Calculated properties

We ran LDA on ruthenium tungsten oxide (RuWO5) [Amm2] (+1.5% biaxial strain in (100), no Poisson relaxation) and found that its density of states at the Fermi level is 0.234 states/eV per atom.

We ran PBE+U on Na3Mn2TaO6 [Fddd] and found that its calculated E_g sampled on the k-grid (possibly larger than the full-zone gap, set to 0 when less than 0.1 eV) is 3.01 eV.

When α-cesium lead chloride is calculated with PBE, the heat of formation is -1.57 eV/atom.

When cadmium magnesium aluminum oxide (CdMgAl4O8) [F-43m] is calculated with PBE, the electron effective mass is 0.33 mₑ.

When barium zirconium aluminum germanide (BaZrAl4Ge4) [P2/m] is calculated with PBE, the smallest first-neighbour distance of barium is 3.133 Å and the distance from barium to the furthest atom in its first coordination sphere is 3.675 Å.

When tantalum niobium carbide (TaNbC2) [R-3m] (under biaxial strain of +1.5% in the (0001) plane) is calculated with LDA, the length of lattice vector a is 3.165 Å, the cell parameter along the c axis is 15.13 Å, the mass per unit volume is 11.31 g/cm3, the average nearest-neighbour interatomic distance is 2.216 Å, the smallest first-neighbour distance of carbon is 2.211 Å and the distance from carbon to the furthest atom in its first coordination sphere is 2.229 Å.

When tantalum vanadium sulfide (TaVS5) [I4mm] (at p = 1 GPa) is calculated with PW91, the electronic density of states near the Fermi level (within about 0.2 eV) is 0.584 states/eV per atom.

We ran LDA on Mg2Pb3S4Se [Imm2] and found that its calculated band-gap energy is 0.58 eV.